Simulation summary

[DFT-r2SCAN] Hf3Fe8Sn (R3m): Hf 5d orbital occupancy per atom = 3.2, EF-referenced center of mass of the occupied Hf 5d partial DOS = -2.39 eV, Fe 3d orbital occupancy per atom = 6.8, EF-referenced center of mass of the occupied Fe 3d partial DOS = -2.41 eV, Sn 5s orbital occupancy per atom = 1.4, EF-referenced center of mass of the occupied Sn 5s partial DOS = -8.45 eV
[DFT-r2SCAN] Al2Sr3Ge2 (C2/m): unscreened Drude plasma frequency ħω_p = 2.76 eV, unscreened plasma energy (minimum over polarisation directions) = 1.81 eV, first (lowest) plasmon energy = 12.02 eV, solar absorptance αs (opaque) = 57 %, light transmittance τv of a 10 nm layer = 34 %, hyperbolic window width = 0.12 eV